crystal & symmetry & system & functional & remark & result \\
\hline
GaN & - & B at an interstitial site (Bᵢ) & r2SCAN & - & volume that one added B atom takes up 17.6 Å³; change of the cell's net moment with one B atom added 0.00 μB \\
AlIn₂N₃ & Cmc2₁, #36 & B at an interstitial site (Bᵢ) & r2SCAN & - & volume that one added B atom takes up 17.8 Å³; change of the cell's net moment with one B atom added 0.00 μB \\
CuAg₂SbTe₄ & I4̄2m, #121 & B at an interstitial site (Bᵢ) & r²SCAN+rVV10 & - & volume that one added B atom takes up -6.7 Å³; change of the cell's net moment with one B atom added 0.00 μB \\
ordered Zr₀.₇₅Ti₀.₂₅N & R3̄m, #166 & B at an interstitial site (Bᵢ) & r2SCAN & - & volume that one added B atom takes up 8.8 Å³; change of the cell's net moment with one B atom added 0.00 μB \\
NiCo₇Si₁₆ & Fm3̄m, #225 & B at an interstitial site (Bᵢ) & r2SCAN & with one Co atom pushed out of its site & volume that one added B atom takes up 4.2 Å³ \\